First-principles data

DFT (r2SCAN) gives tetragonal ScHf3Ni12 (P4/mmm) a plasma frequency ωp of 3.01 eV, a r.m.s. Fermi speed of 4.17 ×10⁵ m/s, a ρ0 × λ of 32.8 ×10⁻¹⁶ Ω m², a minimum plasma frequency of 2.78 eV, a max. plasma freq. of 3.13 eV and a ρλ product along the best axis of 30.6 ×10⁻¹⁶ Ω m².